According to PBEsol ΔSCF on r2SCAN+rVV10 geometries, a C atom (bonded to 3 H and C) of intact adsorbed EtSH on clean TiN(100) surface (coverage = 0.86/nm2) (remark: not checked against measurements; the hole is probably overscreened in this small cell) has a core-level C 1s binding-energy shift (relative to C bonded to 3 H and C in gaseous EtSH, after adding the adsorbate-free surface's work function) of -1.69 eV.